Relaxed structures from a DFT study of Ge on Te's site in Bi3SbTe6 (R-3m)

They can include metastable forms and reference structures, such as a clean host or a free molecule. Learned potentials proposed many of the starting structures, and made any amorphous part.

A periodic cell (Bi18GeSb6Te35, charge +4), relaxed in r2SCAN+rVV10:
60
Lattice="-4.3691 -2.5225 -10.4233 8.7383 5.045 -10.4233 0 -15.1351 0" pbc="T T T"
Bi 4.411 0.062 -19.014
Sb 4.339 -7.484 -18.747
Te 4.382 -9.969 -17.06
Te 2.23 1.288 -17.138
Te 2.242 -6.29 -17.017
Te 4.314 -2.453 -17.014
Ge 4.244 -0.101 -15.52
Te 0.024 -5.014 -14.284
Te 0.028 -12.616 -14.068
Te 2.279 -8.818 -14.116
Te 6.508 -8.766 -14.139
Te 4.405 -5.117 -14.118
Te 2.119 -1.232 -13.983
Te 6.531 -1.242 -13.993
Bi -2.251 -11.257 -12.474
Bi 0.037 -7.517 -12.53
Bi -2.097 -3.743 -12.502
Sb 4.407 -7.554 -12.403
Bi 2.156 -3.928 -12.42
Bi 6.621 -3.83 -12.406
Sb -0.107 -14.994 -12.289
Bi 6.724 -11.193 -12.278
Bi 2.028 -11.22 -12.222
Bi 4.306 -0.184 -12.064
Te -2.137 -6.298 -10.457
Te -2.197 -13.803 -10.39
Te -4.336 -10.011 -10.369
Te 0 -10.045 -10.405
Te 2.203 -6.297 -10.369
Te 6.557 -6.27 -10.354
Te 0.006 -2.505 -10.379
Te 6.549 1.291 -10.382
Te 2.151 -13.827 -10.275
Te 4.381 -10.062 -10.338
Te 4.355 -2.563 -10.339
Sb 4.328 -12.598 -8.379
Bi 6.547 -8.72 -8.381
Sb 0.055 -5.015 -8.407
Bi 6.444 -1.243 -8.357
Bi -2.104 -16.249 -8.277
Bi 2.209 -8.834 -8.253
Bi -2.182 -8.726 -8.275
Bi 2.128 -1.233 -8.253
Bi -0.035 -12.564 -8.238
Bi 4.347 -5.145 -8.168
Te -2.137 -3.766 -6.73
Te 2.268 -11.362 -6.579
Te -2.263 -11.3 -6.584
Te 0.019 -7.442 -6.601
Te 2.092 -3.799 -6.586
Te 4.359 0.107 -6.604
Te 0.01 -15.071 -6.472
Te 4.389 -7.601 -6.472
Te 0.014 -10.011 -3.867
Te 2.114 -6.21 -3.754
Te 2.29 -13.758 -3.708
Te -0.009 -2.521 -3.7
Bi 0.02 -12.469 -2.109
Sb 0.06 -4.945 -1.946
Te 0.008 -15.067 -0.055

A periodic cell (Bi18GeSb6Te35, charge +4), relaxed in r2SCAN+rVV10:
60
Lattice="-4.3691 -2.5225 -10.4233 8.7383 5.045 -10.4233 0 -15.1351 0" pbc="T T T"
Sb 4.374 -7.606 -18.901
Bi 4.349 0.009 -18.827
Te 4.396 -10.054 -17.17
Te 2.263 -6.372 -17.135
Te 4.346 -2.515 -17.052
Te 2.174 1.253 -17.033
Te -0.06 -12.646 -14.271
Te 2.182 -8.724 -14.279
Te 6.554 -8.743 -14.273
Te 0.019 -5.061 -14.327
Te 2.119 -1.299 -14.27
Te 6.641 -1.316 -14.275
Te 4.377 -5.162 -14.231
Bi 6.895 -11.151 -12.56
Bi 1.87 -11.142 -12.581
Bi 4.386 -0.375 -12.573
Sb 0.007 -0.001 -12.552
Bi -2.278 -11.317 -12.52
Sb 4.382 -7.556 -12.521
Bi -0.045 -7.497 -12.521
Bi 2.163 -3.884 -12.52
Bi 6.591 -3.86 -12.515
Bi -2.069 -3.776 -12.537
Ge 4.369 2.523 -11.653
Te -2.147 -13.843 -10.493
Te -0.005 -10.08 -10.516
Te -2.214 -6.293 -10.486
Te 2.2 -6.317 -10.486
Te 6.545 -6.34 -10.483
Te 0.042 -2.502 -10.501
Te 4.372 -2.538 -10.51
Te 4.329 -10.15 -10.404
Te 2.203 1.272 -10.45
Te 6.484 1.257 -10.408
Sb -0.035 -5.021 -8.482
Bi -0.02 -12.584 -8.372
Bi 6.548 -8.854 -8.404
Bi -2.281 -8.776 -8.374
Bi 2.144 -8.827 -8.356
Bi 4.365 -5.155 -8.364
Bi 2.194 -1.291 -8.365
Bi 6.532 -1.299 -8.359
Bi -2.092 -1.208 -8.408
Sb 4.341 -12.626 -8.106
Te -2.261 -11.385 -6.721
Te -0.02 -7.46 -6.715
Te -2.138 -3.779 -6.744
Te 2.11 -3.837 -6.716
Te 0.028 -15.112 -6.631
Te 2.187 -11.344 -6.582
Te 4.365 -7.595 -6.623
Te 4.375 0.003 -6.583
Te -0.009 -10.063 -3.899
Te 0.073 -2.559 -3.853
Te 2.092 -6.244 -3.816
Te 2.265 1.308 -3.821
Bi 0.061 -12.516 -2.111
Sb 0.021 -5.041 -2.111
Te -0.004 -7.545 -0.064
Te 0.027 0.014 -0.096

A periodic cell (Bi18GeSb6Te35, charge +4), relaxed in HSE06:
60
Lattice="-4.3691 -2.5225 -10.4233 8.7383 5.045 -10.4233 0 -15.1351 0" pbc="T T T"
Te 4.388 -5.085 -20.785
Sb 4.367 -7.384 -19.032
Bi 4.357 -0.064 -18.849
Te 2.282 -6.315 -17.111
Te 2.249 1.295 -17.108
Te 4.37 -10.208 -17.013
Te 4.346 -2.506 -16.991
Ge 4.351 2.496 -15.73
Te -0.003 -5.025 -14.272
Te 4.36 -5.12 -14.18
Te 0.033 -12.661 -14.107
Te 2.238 -8.807 -14.135
Te 6.514 -8.819 -14.137
Te 2.158 -1.21 -14.111
Te 6.6 -1.231 -14.136
Sb -0.027 -15.149 -12.514
Bi -2.233 -11.361 -12.494
Sb 4.443 -7.588 -12.547
Bi -0.013 -7.514 -12.526
Bi -2.099 -3.804 -12.47
Bi 2.155 -3.823 -12.498
Bi 6.592 -3.826 -12.522
Bi 2.02 -11.231 -12.284
Bi 4.39 -0.204 -12.292
Bi 6.69 3.861 -12.238
Te 0.019 -10.1 -10.473
Te 4.37 -2.499 -10.476
Te 8.696 5.019 -10.48
Te -2.205 -13.879 -10.407
Te 4.382 -10.069 -10.371
Te -2.162 -6.329 -10.439
Te 2.164 -6.272 -10.367
Te 6.547 -6.278 -10.438
Te -0.014 -2.54 -10.406
Te 6.576 1.259 -10.372
Te 2.201 1.27 -10.331
Sb 0.157 -5.138 -8.615
Sb 4.201 2.425 -8.567
Bi 6.497 -8.811 -8.418
Bi -0.059 -12.61 -8.313
Bi 2.193 -8.876 -8.286
Bi 2.158 -1.316 -8.313
Bi -2.103 -1.218 -8.307
Bi 6.517 -1.231 -8.285
Bi -2.234 -8.748 -8.244
Bi 4.415 -5.129 -8.249
Te -2.286 -11.364 -6.691
Te 2.234 -11.432 -6.68
Te 0.042 -7.479 -6.688
Te 2.122 -3.866 -6.694
Te 4.323 0.083 -6.679
Te 4.374 -7.595 -6.569
Te -2.271 -3.737 -6.605
Te 0.013 0.006 -6.579
Te 0.016 -10.104 -3.846
Te 2.116 -6.28 -3.757
Te -0.01 -2.565 -3.714
Te 2.267 1.308 -3.736
Sb 0.02 -4.974 -2.127
Bi 0.026 -12.53 -2.047

A periodic cell (Bi18GeSb6Te35, charge +3, net moment 1 μB), relaxed in HSE06:
60
Lattice="-4.3691 -2.5225 -10.4233 8.7383 5.045 -10.4233 0 -15.1351 0" pbc="T T T"
Sb 4.369 -7.539 -18.791
Bi 4.482 -0.067 -18.84
Te 2.161 -13.858 -17.309
Te 4.399 -9.997 -17.136
Te 2.286 -6.329 -17.088
Te 4.382 -2.493 -17.01
Ge 2.626 -13.609 -14.647
Te 0.116 -12.689 -14.15
Te 6.522 -8.798 -14.153
Te 4.374 -5.116 -14.171
Te 0.055 -5.048 -14.234
Te 2.273 -8.796 -14.137
Te 6.618 -1.197 -14.122
Te 2.18 -1.147 -14.115
Bi 6.591 -3.784 -12.551
Bi 0.028 -7.561 -12.523
Sb 4.43 -7.555 -12.487
Bi -2.121 -3.822 -12.503
Sb -0.07 -0.048 -12.358
Bi 2.192 -11.26 -12.343
Bi -2.303 -11.238 -12.308
Bi 6.678 -11.246 -12.289
Bi 2.191 -3.939 -12.347
Bi 4.434 -0.162 -12.227
Te -2.162 -13.873 -10.454
Te 0.008 -2.496 -10.452
Te 2.191 -13.855 -10.351
Te -4.334 -10.066 -10.447
Te 0.031 -10.072 -10.403
Te 4.365 -10.049 -10.403
Te -2.141 -6.303 -10.422
Te 2.222 -6.276 -10.436
Te 6.571 -6.249 -10.436
Te 4.404 -2.495 -10.444
Te 6.582 1.265 -10.385
Sb 4.236 -12.669 -8.522
Bi 6.558 -8.697 -8.445
Sb 0.018 -5.061 -8.372
Bi -0.042 -12.607 -8.346
Bi 2.192 -8.873 -8.289
Bi -2.191 -8.829 -8.343
Bi 4.367 -5.115 -8.284
Bi 2.147 -1.28 -8.344
Bi -2.113 -1.22 -8.309
Bi 6.539 -1.191 -8.263
Te 2.241 -11.402 -6.673
Te 0.017 -7.463 -6.661
Te -2.087 -3.795 -6.705
Te 4.343 0.109 -6.685
Te 0.003 -15.124 -6.585
Te -2.248 -11.375 -6.64
Te 4.39 -7.568 -6.585
Te 2.137 -3.815 -6.644
Te 0.055 -10.035 -3.816
Te 2.265 -13.823 -3.7
Te 2.121 -6.25 -3.73
Te -0.001 -2.549 -3.727
Bi 0.006 -12.528 -2.075
Sb 0.036 -4.982 -2.054
Te -0.028 -15.145 -0.08

A periodic cell (Bi18GeSb6Te35, charge +1, net moment 1 μB), relaxed in HSE06 with forces of up to 0.14 eV/Å left:
60
Lattice="-4.3691 -2.5225 -10.4233 8.7383 5.045 -10.4233 0 -15.1351 0" pbc="T T T"
Te 4.371 -5.074 -20.833
Sb 4.358 -7.552 -18.854
Bi 4.337 -0.068 -18.777
Te 4.349 -10.019 -17.052
Te 2.266 -6.326 -17.138
Te 4.402 -2.551 -17.081
Te 2.324 1.293 -16.873
Ge 4.28 2.28 -15.268
Te 0.025 -12.665 -14.154
Te 2.23 -8.798 -14.156
Te 0.023 -5.035 -14.194
Te 2.109 -1.294 -14.207
Te 6.619 -1.255 -14.208
Te 6.489 -8.787 -14.109
Te 4.355 -5.103 -14.114
Bi 4.387 0.22 -12.997
Bi 2.273 -11.346 -12.605
Sb 4.415 -7.578 -12.504
Bi -0.029 -7.549 -12.467
Bi -2.118 -3.821 -12.455
Sb -0.028 -0.017 -12.523
Bi -2.177 -11.345 -12.419
Bi 6.569 -3.778 -12.411
Bi 2.189 -3.745 -12.4
Bi 6.687 -11.264 -12.187
Te 0.088 -10.137 -10.475
Te 8.719 -10.086 -10.458
Te -2.177 -13.901 -10.441
Te 4.358 -10.102 -10.391
Te -2.206 -6.312 -10.436
Te 6.543 -6.331 -10.408
Te -0.039 -2.516 -10.412
Te 4.365 -2.479 -10.415
Te 6.533 1.263 -10.424
Te 2.099 -6.291 -10.311
Te 2.23 1.267 -10.347
Sb 4.164 2.383 -8.566
Sb 0.101 -5.131 -8.472
Bi 4.387 -4.958 -8.452
Bi -0.022 -12.624 -8.403
Bi -2.15 -8.874 -8.426
Bi 2.149 -1.325 -8.385
Bi 6.555 -1.256 -8.369
Bi 2.228 -8.854 -8.322
Bi 6.507 -8.787 -8.283
Bi -2.17 -16.369 -8.194
Te -2.263 -11.389 -6.709
Te 2.214 -11.444 -6.703
Te 0.021 -7.514 -6.714
Te 2.12 -3.853 -6.705
Te 4.323 0.033 -6.723
Te 0 -15.125 -6.584
Te 4.365 -7.541 -6.616
Te -2.3 -3.745 -6.509
Te 0.007 -10.054 -3.773
Te 2.119 -6.277 -3.722
Te -0.027 -2.571 -3.688
Te 2.267 1.308 -3.734
Sb -0.007 -5.012 -2.057
Bi 0.028 -12.509 -2.041

A periodic cell (Bi18GeSb6Te35), relaxed in HSE06:
60
Lattice="-4.3691 -2.5225 -10.4233 8.7383 5.045 -10.4233 0 -15.1351 0" pbc="T T T"
Te 4.337 -5.066 -20.792
Sb 4.333 -7.58 -18.781
Bi 4.351 -0.061 -18.66
Te 2.231 -6.339 -17.098
Te 4.368 -10.026 -17.029
Te 4.374 -2.56 -17.018
Te 2.383 1.367 -16.701
Ge 4.172 2.406 -14.906
Te -0.06 -12.689 -14.16
Te 2.231 -8.804 -14.162
Te 0.031 -5.072 -14.151
Te 2.097 -1.283 -14.158
Te 6.603 -1.245 -14.159
Te 6.496 -8.816 -14.075
Te 4.35 -5.133 -14.088
Bi 2.349 -11.472 -12.849
Bi 4.356 0.197 -12.846
Sb -0.04 -0.03 -12.483
Bi -2.168 -11.35 -12.372
Bi 0.002 -7.581 -12.4
Sb 4.375 -7.595 -12.415
Bi -2.117 -3.846 -12.423
Bi 2.204 -3.781 -12.376
Bi 6.55 -3.785 -12.399
Bi 6.717 3.866 -12.166
Te -2.194 -13.916 -10.387
Te 0.02 -10.13 -10.379
Te 4.357 -10.14 -10.38
Te 6.53 -6.353 -10.38
Te -2.232 -6.317 -10.382
Te 2.159 -6.336 -10.372
Te -0.033 -2.522 -10.389
Te 4.352 -2.497 -10.38
Te 6.51 1.262 -10.382
Te 8.733 5.032 -10.415
Te 2.218 1.275 -10.309
Sb 4.156 2.396 -8.523
Bi -0.046 -12.619 -8.365
Bi -2.14 -8.902 -8.429
Sb -0.02 -5.082 -8.362
Bi 4.335 -4.98 -8.433
Bi 2.164 -1.306 -8.365
Bi 2.196 -8.838 -8.333
Bi 6.557 -1.258 -8.331
Bi 6.498 -8.826 -8.239
Bi -2.137 -1.242 -8.219
Te -2.283 -11.404 -6.664
Te 2.192 -11.425 -6.681
Te 0.002 -7.522 -6.676
Te 2.095 -3.854 -6.667
Te 4.315 0.034 -6.68
Te 4.347 -7.555 -6.596
Te -2.121 -3.831 -6.61
Te -0.002 -0.01 -6.558
Te 0.001 -10.064 -3.727
Te 2.103 -6.295 -3.662
Te 2.251 1.291 -3.691
Te -0.011 -2.594 -3.649
Bi -0.012 -12.536 -2.002
Sb -0.015 -5.04 -1.987

A periodic cell (Bi18GeSb6Te35, charge -1, net moment 1 μB), relaxed in HSE06:
60
Lattice="-4.3691 -2.5225 -10.4233 8.7383 5.045 -10.4233 0 -15.1351 0" pbc="T T T"
Te 4.37 -5.069 -20.833
Te 4.347 2.51 -20.809
Bi 4.339 -0.031 -18.803
Sb 4.35 -7.575 -18.744
Te 4.362 -10.062 -17.059
Te 2.233 -6.324 -17.115
Te 4.364 -2.542 -17.077
Te 2.17 1.252 -17.062
Ge 4.356 2.512 -14.364
Te 0.006 -12.687 -14.17
Te 2.248 -8.786 -14.17
Te -0.011 -5.032 -14.162
Te 2.123 -1.223 -14.167
Te 6.625 -1.23 -14.171
Te 6.482 -8.794 -14.149
Te 4.358 -5.126 -14.114
Bi 2.342 -11.417 -12.719
Bi 4.395 0.165 -12.716
Bi 6.383 3.683 -12.725
Bi -2.161 -11.355 -12.431
Bi 0.006 -7.568 -12.441
Sb 4.375 -7.575 -12.402
Bi -2.19 -3.78 -12.418
Bi 2.192 -3.765 -12.429
Bi 6.557 -3.778 -12.437
Sb 0.042 0.023 -12.41
Te -2.183 -13.886 -10.414
Te 0.004 -10.101 -10.418
Te 4.373 -10.095 -10.402
Te -2.191 -6.32 -10.419
Te 2.159 -6.293 -10.403
Te 6.537 -6.305 -10.416
Te -0.011 -2.515 -10.413
Te 4.361 -2.516 -10.415
Te 2.223 1.281 -10.383
Te 6.553 1.266 -10.407
Bi -2.266 -16.442 -8.398
Bi 0.016 -12.665 -8.418
Bi -2.149 -8.868 -8.419
Bi 2.227 -8.851 -8.418
Bi 6.509 -8.841 -8.379
Bi 4.352 -4.996 -8.42
Bi 2.144 -1.223 -8.413
Bi 6.556 -1.216 -8.419
Sb 4.369 2.521 -8.38
Sb -0.016 -5.059 -8.318
Te -2.239 -11.393 -6.692
Te 2.25 -11.397 -6.708
Te 4.35 -7.564 -6.651
Te 0.007 -7.518 -6.69
Te 2.117 -3.81 -6.689
Te -0.016 -0.008 -6.653
Te 4.363 0.076 -6.706
Te -2.169 -3.8 -6.631
Te 0.005 -10.104 -3.74
Te 2.111 -6.276 -3.694
Te -0.007 -2.599 -3.728
Te 2.263 1.306 -3.669
Bi 0.003 -12.617 -1.997
Sb -0.003 -5.036 -1.98

A periodic cell (Bi18GeSb6Te35, charge -2), relaxed in HSE06:
60
Lattice="-4.3691 -2.5225 -10.4233 8.7383 5.045 -10.4233 0 -15.1351 0" pbc="T T T"
Te 4.365 -5.064 -20.828
Te 4.361 2.515 -20.809
Sb 4.346 -7.589 -18.762
Bi 4.337 -0.029 -18.804
Te 4.365 -10.051 -17.063
Te 2.234 -6.333 -17.118
Te 4.362 -2.532 -17.077
Te 2.148 1.239 -17.082
Ge 4.387 2.532 -14.454
Te 0.016 -12.699 -14.156
Te 2.268 -8.797 -14.162
Te 0.005 -5.039 -14.158
Te 2.119 -1.207 -14.156
Te 6.624 -1.208 -14.161
Te 6.47 -8.794 -14.148
Te 4.361 -5.105 -14.114
Bi 2.429 -11.454 -12.694
Bi 4.403 0.261 -12.695
Bi 6.354 3.667 -12.691
Bi -2.136 -11.362 -12.431
Bi 0.032 -7.571 -12.438
Sb 4.381 -7.572 -12.426
Bi -2.195 -3.783 -12.424
Bi 6.568 -3.757 -12.434
Bi 2.202 -3.738 -12.431
Sb 0.041 0.024 -12.421
Te -2.186 -13.888 -10.406
Te 0 -10.098 -10.396
Te 4.373 -10.098 -10.402
Te -2.186 -6.31 -10.412
Te 2.168 -6.303 -10.406
Te 6.551 -6.309 -10.412
Te -0.011 -2.521 -10.406
Te 4.363 -2.52 -10.396
Te 2.199 1.267 -10.393
Te 6.551 1.266 -10.403
Bi 0.012 -12.658 -8.41
Bi -2.147 -8.877 -8.43
Bi 2.214 -8.841 -8.412
Bi 6.514 -8.845 -8.381
Bi 4.347 -4.991 -8.432
Bi -2.261 -1.307 -8.403
Bi 2.152 -1.231 -8.406
Bi 6.558 -1.231 -8.411
Sb 4.36 2.517 -8.384
Sb -0.029 -5.055 -8.34
Te -2.242 -11.386 -6.696
Te 2.243 -11.391 -6.7
Te 4.36 -7.572 -6.654
Te 0.003 -7.514 -6.695
Te 2.127 -3.817 -6.696
Te 4.365 0.068 -6.698
Te -2.151 -3.81 -6.641
Te -0.015 -0.01 -6.65
Te 0.008 -10.091 -3.734
Te 2.13 -6.285 -3.691
Te -0.009 -2.615 -3.725
Te 2.239 1.29 -3.682
Bi -0.005 -12.625 -2.002
Sb 0.001 -5.033 -2.002

A periodic cell (Bi18GeSb6Te35, charge +4), relaxed in DD-RSH-CAM:
60
Lattice="-4.3691 -2.5225 -10.4233 8.7383 5.045 -10.4233 0 -15.1351 0" pbc="T T T"
Te 4.389 -5.078 -20.79
Sb 4.372 -7.395 -19.016
Bi 4.358 -0.063 -18.84
Te 2.277 -6.319 -17.088
Te 2.237 1.283 -17.087
Te 4.375 -10.195 -16.991
Te 4.349 -2.506 -16.965
Ge 4.352 2.494 -15.711
Te -0.001 -5.026 -14.308
Te 2.23 -8.824 -14.162
Te 6.523 -8.832 -14.164
Te 4.363 -5.11 -14.209
Te 6.582 -1.226 -14.164
Te 0.037 -12.654 -14.13
Te 2.169 -1.208 -14.133
Sb 4.435 -7.589 -12.554
Sb -0.024 -15.147 -12.514
Bi -2.236 -11.357 -12.499
Bi -0.002 -7.517 -12.533
Bi -2.102 -3.803 -12.487
Bi 2.155 -3.825 -12.504
Bi 6.596 -3.814 -12.532
Bi 2.025 -11.242 -12.294
Bi 4.385 -0.192 -12.303
Bi 6.681 3.854 -12.248
Te 0.018 -10.099 -10.471
Te 4.369 -2.5 -10.473
Te 8.697 5.019 -10.482
Te -2.204 -13.881 -10.407
Te 4.378 -10.063 -10.367
Te -2.164 -6.335 -10.441
Te 2.17 -6.273 -10.375
Te 6.541 -6.276 -10.439
Te -0.017 -2.537 -10.405
Te 6.58 1.249 -10.368
Te 2.194 1.267 -10.337
Sb 0.149 -5.13 -8.601
Sb 4.216 2.433 -8.552
Bi 6.499 -8.811 -8.405
Bi -0.056 -12.611 -8.308
Bi 2.192 -8.867 -8.279
Bi 2.158 -1.312 -8.306
Bi -2.104 -1.219 -8.3
Bi 6.524 -1.236 -8.277
Bi -2.234 -8.759 -8.243
Bi 4.405 -5.125 -8.249
Te -2.278 -11.37 -6.658
Te 2.233 -11.428 -6.656
Te 0.037 -7.48 -6.662
Te 2.121 -3.861 -6.663
Te 4.328 0.081 -6.655
Te -2.259 -3.743 -6.588
Te 4.373 -7.588 -6.542
Te 0.013 0.007 -6.55
Te 0.02 -10.106 -3.883
Te 2.257 -13.83 -3.764
Te 2.127 -6.282 -3.784
Te -0.017 -2.553 -3.741
Bi 0.025 -12.534 -2.061
Sb 0.017 -4.98 -2.133

A periodic cell (Bi18GeSb6Te35, charge +3, net moment 1 μB), relaxed in DD-RSH-CAM:
60
Lattice="-4.3691 -2.5225 -10.4233 8.7383 5.045 -10.4233 0 -15.1351 0" pbc="T T T"
Sb 4.373 -7.531 -18.786
Bi 4.483 -0.063 -18.848
Te 2.171 -13.86 -17.317
Te 4.398 -10.001 -17.119
Te 2.274 -6.334 -17.057
Te 4.386 -2.49 -16.976
Ge 2.62 -13.598 -14.63
Te 0.05 -5.037 -14.275
Te 0.089 -12.672 -14.156
Te 2.271 -8.81 -14.167
Te 6.524 -8.807 -14.178
Te 4.38 -5.106 -14.196
Te 6.608 -1.193 -14.155
Te 2.188 -1.153 -14.131
Bi 6.598 -3.772 -12.557
Bi 0.041 -7.552 -12.538
Sb 4.426 -7.554 -12.491
Bi -2.126 -3.817 -12.512
Bi 2.19 -3.933 -12.358
Sb -0.074 -0.046 -12.358
Bi -2.306 -11.25 -12.328
Bi 2.18 -11.256 -12.328
Bi 6.666 -11.264 -12.305
Bi 4.443 -0.133 -12.244
Te -2.17 -13.873 -10.447
Te 2.185 -13.862 -10.352
Te -4.34 -10.063 -10.441
Te 0.034 -10.073 -10.414
Te 4.367 -10.044 -10.406
Te -2.13 -6.309 -10.431
Te 2.222 -6.281 -10.435
Te 6.571 -6.243 -10.442
Te 0.005 -2.504 -10.447
Te 4.404 -2.501 -10.435
Te 6.589 1.258 -10.387
Sb 4.245 -12.671 -8.519
Bi 6.56 -8.696 -8.448
Sb 0.031 -5.061 -8.367
Bi -2.12 -16.357 -8.303
Bi -0.041 -12.616 -8.331
Bi 2.2 -8.859 -8.278
Bi -2.21 -8.824 -8.324
Bi 4.361 -5.112 -8.279
Bi 2.148 -1.281 -8.329
Bi 6.547 -1.201 -8.259
Te 2.246 -11.404 -6.655
Te -2.091 -3.796 -6.692
Te 4.346 0.104 -6.663
Te 0.004 -15.125 -6.551
Te -2.238 -11.369 -6.607
Te 4.4 -7.573 -6.551
Te 0.01 -7.472 -6.632
Te 2.147 -3.81 -6.608
Te 0.054 -10.043 -3.855
Te 2.131 -6.253 -3.756
Te -0.004 -2.548 -3.754
Te 2.255 -13.828 -3.719
Bi 0.003 -12.535 -2.082
Sb 0.032 -4.989 -2.058
Te -0.017 -15.14 -0.077

A periodic cell (Bi18GeSb6Te35, charge +2), relaxed in DD-RSH-CAM:
60
Lattice="-4.3691 -2.5225 -10.4233 8.7383 5.045 -10.4233 0 -15.1351 0" pbc="T T T"
Te 4.369 -5.094 -20.78
Sb 4.359 -7.466 -18.921
Bi 4.354 -0.069 -18.837
Te 2.279 -6.336 -17.105
Te 4.355 -10.133 -17.005
Te 4.396 -2.527 -17.024
Te 2.235 1.259 -17.042
Ge 4.359 2.444 -15.679
Te 2.251 -8.863 -14.156
Te 6.496 -8.848 -14.152
Te 4.363 -5.1 -14.171
Te 0.027 -5.034 -14.235
Te 6.55 -1.162 -14.17
Te 0.042 -12.678 -14.129
Te 2.162 -1.173 -14.145
Bi 4.377 0.271 -12.611
Bi -2.189 -11.362 -12.464
Bi 0.018 -7.558 -12.502
Sb 4.413 -7.6 -12.53
Bi -2.121 -3.805 -12.463
Bi 2.208 -3.735 -12.454
Bi 6.542 -3.741 -12.457
Sb -0.025 -0.018 -12.49
Bi 2.194 -11.381 -12.38
Bi 6.625 3.799 -12.245
Te 0.091 -10.149 -10.474
Te 8.708 5.028 -10.467
Te -2.195 -13.895 -10.407
Te 4.368 -10.083 -10.368
Te -2.178 -6.346 -10.435
Te 2.15 -6.299 -10.358
Te 6.542 -6.293 -10.42
Te -0.018 -2.531 -10.398
Te 4.366 -2.425 -10.43
Te 6.549 1.225 -10.4
Te 2.186 1.23 -10.345
Sb 0.127 -5.137 -8.53
Sb 4.195 2.409 -8.508
Bi 6.496 -8.791 -8.358
Bi 4.397 -4.983 -8.418
Bi -0.053 -12.629 -8.335
Bi -2.185 -8.815 -8.329
Bi 2.213 -8.845 -8.294
Bi 2.162 -1.337 -8.321
Bi 6.527 -1.261 -8.317
Bi -2.155 -1.243 -8.322
Te -2.267 -11.38 -6.656
Te 2.233 -11.44 -6.657
Te 0.027 -7.484 -6.669
Te 2.12 -3.877 -6.667
Te 4.377 -7.518 -6.607
Te -2.237 -3.798 -6.613
Te -0.014 -0.017 -6.569
Te 4.332 0.063 -6.647
Te -0.009 -10.069 -3.808
Te 2.132 -6.299 -3.755
Te 2.241 1.286 -3.754
Te -0.043 -2.575 -3.718
Bi 0.017 -12.55 -2.055
Sb -0.006 -5.01 -2.097

A periodic cell (Bi18GeSb6Te35, charge +1, net moment 1 μB), relaxed in DD-RSH-CAM with forces of up to 0.11 eV/Å left:
60
Lattice="-4.3691 -2.5225 -10.4233 8.7383 5.045 -10.4233 0 -15.1351 0" pbc="T T T"
Te 4.372 -5.077 -20.831
Sb 4.352 -7.561 -18.846
Bi 4.341 -0.066 -18.775
Te 2.268 -6.336 -17.105
Te 4.405 -2.552 -17.055
Te 4.35 -10.042 -17.018
Te 2.288 1.283 -16.88
Ge 4.267 2.314 -15.282
Te 0.031 -12.67 -14.176
Te 2.243 -8.806 -14.18
Te 0.028 -5.033 -14.22
Te 2.117 -1.273 -14.213
Te 6.615 -1.238 -14.218
Te 6.483 -8.805 -14.139
Te 4.355 -5.107 -14.147
Bi 4.39 0.236 -12.939
Bi 2.298 -11.373 -12.622
Bi -0.016 -7.556 -12.479
Sb 4.409 -7.574 -12.5
Bi -2.13 -3.815 -12.475
Sb -0.019 -0.014 -12.512
Bi -2.166 -11.342 -12.433
Bi 6.564 -3.774 -12.431
Bi 2.198 -3.745 -12.413
Bi 6.675 -11.269 -12.212
Te 0.1 -10.14 -10.476
Te 8.721 -10.084 -10.456
Te -2.179 -13.902 -10.438
Te 4.354 -10.097 -10.389
Te -2.203 -6.318 -10.437
Te 6.54 -6.327 -10.412
Te -0.039 -2.515 -10.414
Te 4.369 -2.464 -10.423
Te 2.222 1.258 -10.36
Te 6.534 1.256 -10.419
Te 2.111 -6.292 -10.327
Sb 0.071 -5.116 -8.456
Sb 4.18 2.393 -8.547
Bi -0.018 -12.622 -8.388
Bi -2.148 -8.873 -8.416
Bi 4.38 -4.962 -8.442
Bi 2.154 -1.318 -8.372
Bi 6.551 -1.266 -8.351
Bi 2.211 -8.843 -8.312
Bi 6.506 -8.79 -8.289
Bi -2.172 -16.373 -8.21
Te -2.269 -11.395 -6.681
Te 2.229 -11.436 -6.674
Te 0.014 -7.499 -6.681
Te 2.105 -3.854 -6.678
Te 4.331 0.047 -6.689
Te 0.001 -15.129 -6.559
Te 4.362 -7.531 -6.599
Te -2.277 -3.757 -6.506
Te 0.012 -10.052 -3.8
Te 2.118 -6.28 -3.75
Te 2.264 1.304 -3.762
Te -0.044 -2.575 -3.719
Bi 0.024 -12.526 -2.061
Sb -0.002 -5.019 -2.06
